DFT results

[rev-vdW-DF2] Al(dmap)(CH3) adsorbed on Al/Cu-terminated η2-CuAl(001) (axes b < c < a), dmap: 1-dimethylamino-2-propoxide: nearest-neighbour distance from adsorbate Al to surface Al = 2.55 Å, shortest O-Al distance (adsorbate O, surface Al) = 1.90 Å, r(Al–C) within the adsorbate = 1.99 Å, longest C–C bond in the adsorbed species = 1.53 Å, r(Al–O) within the adsorbate = 1.89 Å, r(C–O) within the adsorbate = 1.45 Å
[rev-vdW-DF2] Al(iPr-amd)I adsorbed on Al-terminated Ni2Al3(10-11), iPr-amd: N,N'-diisopropylacetamidinate (remark: some starts fell apart, so it may be short-lived): nearest-neighbour distance from adsorbate Al to surface Al = 2.52 Å, shortest C-Al distance (adsorbate C, surface Al) = 2.08 Å, shortest N-Al distance (adsorbate N, surface Al) = 2.02 Å, r(Al–C) within the adsorbate = 2.51 Å, longest C–C bond in the adsorbed species = 1.53 Å, r(Al–N) within the adsorbate = 1.97 Å